Ca2Ni15Zn2 (R-3m) by DFT-r2SCAN => absolute value of the nuclear quadrupole coupling constant of zinc 13.0 MHz, highest NQR transition frequency for Zn 3.90 MHz